First-principles data

- dissociation of adsorbed Ir(CH3NC(CH3)NCH2)(CO)2 into adsorbed Ir(CO)2 and adsorbed CH3NC(CH3)NCH2 on Ir(111): rev-vdW-DF2 breaking Ir-C bond distance at the TS 2.21 Å, ν‡ (magnitude of the imaginary frequency, fixed slab) 46 cm^-1, q_Bader(ads) at the TS -0.26 e, zero-point energy contribution to the forward activation barrier 0.01 eV